Simulation summary

compound	symmetry	theory	result
RbMgScN2	P-4m2	DFT (LDA)	CBM effective mass 0.40 mₑ
BiSbSTe2	Cm	PBE+D3(BJ)	cell parameter a 19.59 Å; lattice constant b 4.194 Å; c 7.274 Å; crystallographic density Dx 6.924 g/cm^3; mean NN distance 2.917 Å; angle between the a and c axes of the conventional cell 97.36 °